Calculated properties

LAK on r2SCAN geometries gives an O atom (bonded to 3 Ga and 1 Zn; 2.98 Å from the defect) at an O vacancy holding two H (charge 0; as two H on metals; the missing O was bonded to 1 Ga and 3 Zn; nearest metals Zn at 1.7 Å, Zn at 2.0 Å, Ga at 2.3 Å, Zn at 2.9 Å and Ga at 3.2 Å) in amorphous In-Ga-Zn-O (In:Ga:Zn = 1:3:2) (remark: such values missed their lab check; a learned potential made the glass; the sign means little, as η is near 1) a quadrupole coupling C_Q of ¹⁷O of 2.53 MHz.
r2SCAN+rVV10 on rev-vdW-DF2 geometries gives an ordered monolayer of the amine C6H7N (R-NH2 → RNH2*, R = phenyl) on bare tetragonal SrTiO3(001), SrO-ended (remark: this kind of calculation missed its lab check; at one density or more, protons moved, so the layer isn't quite the equation's product) a packing density with the lowest energy per molecule (out of 2.2, 3.3 and 4.95) of 2.20 molecules/nm².
optB88-vdW//rev-vdW-DF2 predicts that an adlayer of NH2 on Al-terminated NiAl(100) (1.0 nm² cell) (remark: not checked against measurements; at best metastable in rev-vdW-DF2; a forced packing, past saturation) has a mean formation energy per adsorbate (14.1 per nm², against NH3(g) and H2(g)) of -0.74 eV.
r2SCAN gives an In atom (bonded to 5 O at 2.12 to 2.20 Å) in amorphous In-Ga oxide (In:Ga = 3:1) (defect-free, quenched sample 5) (remark: such values missed their lab check, which had only other elements; a learned potential made the glass) a quadrupole coupling C_Q of ¹¹⁵In of 251 MHz and a field-gradient asymmetry η of 0.51.
HSE06 on r2SCAN geometries gives an O atom (bonded to 2 In and 1 Zn; to 3 In and 1 Zn without the defect; 3.10 Å from the defect) at an O vacancy with one H 2.0 Å away (charge -1; as H on metal; the missing O was bonded to 1 In, 1 Ga and 1 Zn; the metals nearest to the vacant site are Zn at 1.6 Å, Ga at 1.7 Å, In at 2.3 Å, Zn at 3.4 Å and In at 3.4 Å) in amorphous In-Ga-Zn-O (In:Ga:Zn = 5:1:6) (remark: such values missed their lab check; a learned potential made the glass; it may ionize in a larger cell; metals trap two of the electrons, and in HSE06 such forms are almost never as stable as charge +1) a quadrupole coupling C_Q of ¹⁷O of 4.30 MHz.
r2SCAN predicts that an In atom (bonded to 5 O; 3.12 Å from the defect) at interstitial H (charge -1; as H on metal; nearest metals In at 1.8 Å, In at 2.3 Å, In at 2.5 Å, In at 3.1 Å and In at 3.1 Å) in a-In-Zn-O (cation ratio In:Zn = 5:1) (remark: such values missed their lab check, which had only other elements; a learned potential made the glass; usually not the lowest form at this charge; includes a lasting rearrangement of the glass) has a quadrupole coupling C_Q of ¹¹⁵In of 164 MHz and a field-gradient asymmetry η of 0.34.
r2SCAN-D4//ωB97X-D3(BJ) gives gas-phase abstraction from SiCl4 by GeH3 to form SiCl3 and GeH3Cl (remark: the same calculation in ωB97M-V missed its lab check on activation energies) an activation enthalpy at 298 K (from separated reactants, doublet path) of 60.7 kJ/mol.
TASK predicts that Zr_Al defect near the interface between amorphous ZrO2 and the amorphous Al2O3 beneath it (distance to interface 1 = 1.0 Å, in a-Al2O3, O coordination number 5) (remark: one site in one model; a metastable level in HSE06; the same calculation in HSE06 missed its lab check) has a transition level above valence band of amorphous ZrO2 (+1/0) of 4.29 eV.
r2SCAN gives an O atom (bonded to 3 Ga; 2.44 Å from the defect) at an O vacancy with one H 4.1 Å away (charge +1; as H on metal; the missing O was bonded to 3 Ga; the metals nearest to the vacant site are Ga at 2.2 Å, Ga at 2.6 Å, Ga at 2.9 Å, Ga at 3.1 Å and Ga at 3.1 Å) in a-In-Ga-O (cation ratio In:Ga = 1:5) (remark: such values missed their lab check; a learned potential made the glass) a quadrupole coupling C_Q of ¹⁷O of 6.39 MHz and a field-gradient asymmetry η of 0.43.
PBEsol predicts that the band of the scissor of NH2 bonded to Hf and Si (mixed with the scissor of NH2 bonded to Hf; 4 modes per cell) at the reacting site before the step N-HfCl2(NH2)* + NH3 → N-HfCl(NH2)2* + HCl (earlier: HfCl4 binds at N-H and loses Cl as HCl, then NH3 replaces the grafted group's Cl with NH2, releasing HCl) on β-Si3N4(0001) with NH2 and NH coverages of 6.0 and 6.0 nm⁻² (1.5 nm² surface cell) (remark: not checked against measurements) has an infrared intensity (per cell, field normal to the surface) of 34 km/mol.
HSE06 on r2SCAN geometries predicts that an O atom (bonded to 2 In, 1 Ga and 1 Zn; 2.22 Å from the defect) at interstitial H (charge +1; as a hydroxyl; nearest metals Zn at 2.4 Å, In at 2.5 Å, Zn at 2.7 Å, In at 2.7 Å and Ga at 3.0 Å) in amorphous In-Ga-Zn-O (In:Ga:Zn = 2:1:3) (remark: such values missed their lab check; a learned potential made the glass; includes a lasting rearrangement of the glass) has a quadrupole coupling C_Q of ¹⁷O of -3.67 MHz.
HSE06 ΔSCF on r2SCAN geometries predicts that a Zn atom (with a share of the trapped electrons; neighbours O at 2.01, 2.07 and 2.16 Å; nearest metal Zn at 2.44 Å; 1.72 Å from the defect) at an O vacancy (charge 0; the missing O was bonded to 4 Zn; nearest metals Zn at 1.5 Å, Zn at 1.7 Å, Zn at 2.4 Å, Zn at 2.9 Å and Zn at 3.0 Å) in a-Ga-Zn-O (cation ratio Ga:Zn = 1:5) (remark: not checked against measurements; a learned potential made the glass; includes a lasting rearrangement of the glass) has a core-level Zn 2p binding-energy shift (relative to its element's mean in the defect-free film) of -0.46 eV.
HSE06 on r2SCAN geometries gives an O atom (bonded to 3 In; to 2 In and 2 Zn without the defect; 2.24 Å from the defect) at interstitial H (charge +1; as a hydroxyl; nearest metals In at 2.5 Å, In at 2.5 Å, In at 2.6 Å, In at 2.7 Å and In at 3.5 Å) in amorphous In-Zn oxide (In:Zn = 1:2) (remark: such values missed their lab check; a learned potential made the glass; includes a lasting rearrangement of the glass) a quadrupole coupling C_Q of ¹⁷O of 5.31 MHz.
r2SCAN predicts that cubic SrTiO3 (Pm-3m) with Sb/(Sb+Ti) = 6.25% (1.0×10²¹ cm⁻³) (periodic arrangement of neutral dopant atoms, cell size and shape as in the undoped r2SCAN bulk) (remark: not checked against measurements; forms that distort the whole host were lower) has a mean linear lattice strain if the cell were freed of 0.196 %, a linear lattice strain per dopant density of 1.87 Å³ and a calculated change in the band gap from the dopants' lattice strain alone of -0.013 eV.
PBEsol predicts that Co (P63/mmc, No. 194) ((10-10) biaxial tension, equal in-plane strains, zero out-of-plane normal stress) (remark: past the first instability in PBEsol) has a strain energy (at 8% biaxial strain) of 143.6 meV/atom, a strain energy (at 10% biaxial strain) of 207.5 meV/atom, a strain energy (at 11.4% biaxial strain) of 255.0 meV/atom, a strain energy (at 12% biaxial strain) of 273.7 meV/atom, a strain energy (at 13% biaxial strain) of 306.6 meV/atom and a strain energy (at 14% biaxial strain) of 339.7 meV/atom.
a collision-limit estimate on PBE0-D3(BJ) predicts that the gas-phase reaction AlCp3 → AlCp2 + Cp (remark: not checked against measurements) has a log10 of an upper bound on the high-pressure rate constant in s⁻¹ (200 °C) of -8.2, a log10 of an upper bound on the high-pressure rate constant in s⁻¹ (300 °C) of -3.2 and a log10 of an upper bound on the high-pressure rate constant in s⁻¹ (400 °C) of 0.3.
PBEsol predicts that a single Co adatom on the Ru(0001) surface alloy with 25 at.% Zn in the outermost layer (remark: the added element's arrangement is assumed) has a distance to the nearest Ru atom (at the easiest hop's saddle) of 2.20 Å, a height above the clean surface's outermost atom (at the easiest hop's saddle) of 1.52 Å, a Bader charge (at the easiest hop's saddle) of 0.11 e and a magnitude of its Hirshfeld spin moment (at the easiest hop's saddle) of 1.86 μB.
HSE06 on r2SCAN geometries gives an H atom (neighbours Zn at 1.74 Å (which has 3 O), In at 1.93 Å (5 O); nearest O at 2.46 and 2.49 Å) at an O vacancy holding one H (charge 0; as H on metal; the missing O was bonded to 2 In and 1 Zn; nearest metals In at 1.9 Å, Zn at 2.0 Å, In at 2.5 Å, Ga at 3.3 Å and In at 3.5 Å) in amorphous In-Ga-Zn oxide (In:Ga:Zn = 3:1:1) (remark: not checked against measurements; a learned potential made the glass; it may ionize in a larger cell; this form is never the stable one in HSE06) an isotropic ¹H hyperfine coupling of 62.2 MHz, a principal ¹H hyperfine value (smallest in size) of 58.9 MHz, a principal ¹H hyperfine value (middle in size) of 59.4 MHz and a principal ¹H hyperfine value (largest in size) of 68.2 MHz.
HSE06 gives an O vacancy with added H near the interface of orthorhombic Hf0.5Zr0.5O2(100) on amorphous SiO2 (1.8 Å into the orthorhombic Hf0.5Zr0.5O2 from interface 2) (remark: one site in one model; the passivant doesn't stay bonded at the defect; its depth differs with its charge; not checked against measurements) a binding energy (positive if bound) relative to a free H atom (charge +2 before and after) of 2.39 eV, a binding energy (positive if bound) relative to a free H atom (Fermi level at the VBM of orthorhombic Hf0.5Zr0.5O2) of 5.94 eV and a binding energy (positive if bound) relative to a free H atom (Fermi level at mid-gap of orthorhombic Hf0.5Zr0.5O2) of 3.16 eV.
HSE06 gives Si on C's site next to Ti on Si's site in 4H-SiC (P63mc) (in its lowest form at each charge) (remark: not checked against measurements) a transition level above valence band (0/-1) of 2.93 eV, a pressure coefficient of the transition level's height above the valence band (0/-1) of 9 meV/GPa and a pressure coefficient of the transition level's depth below the conduction band (0/-1) of -7 meV/GPa.
B2GP-PLYP-D3(BJ)//ωB97X-D3(BJ) predicts that the gas-phase dissociative electron attachment e⁻ + SbMe2(NHtBu) → SbMe2⁻ + NHtBu (remark: not checked against measurements) has a thermochemical threshold energy at 0 K of 1.76 eV.
r2SCAN predicts that polar o-HfO2 with 6.25% of the cations replaced by Sc and 1.56% of the O sites left vacant as compensation (in-plane cell vectors of the polar phase's (111) plane scaled by -3% biaxial strain, own orientation of lowest energy, one special quasi-random Hf30Sc2O63 cell) (remark: not checked against measurements) has an energy relative to the polar Pca21 film of -1.8 meV per formula unit.
harmonic transition-state theory on RPBE//rev-vdW-DF2 predicts that the reaction CH3OH* → CH2OH* + H* on Mo(110) precovered with 1.8 CH2CHCHCH2 per nm² (1.12 nm² cell) (remark: the layer has a lower arrangement that the search missed) has a log10 of the forward rate constant in s⁻¹ (200 °C) of 3.7, a log10 of the forward rate constant in s⁻¹ (300 °C) of 5.2, a log10 of the forward rate constant in s⁻¹ (400 °C) of 6.3 and a log10 of the backward rate constant in s⁻¹ (300 °C, per site at unit coverages) of 1.2.
rev-vdW-DF2//r2SCAN+rVV10 gives the reaction 1/2 N2(g) → N(surface) on (111) surface of CoSi2, terminated by a Si-Co-Si trilayer and initially bare, after adsorbing 12.8 N per square nanometre (1.10 nm² supercell) (remark: not checked against measurements; a rebuilt layer, which a real surface needn't reach) a mean reaction energy (from zero up to this coverage) of -1.26 eV and a mean reaction energy (from 8.2 per nm² up to this coverage) of -1.80 eV.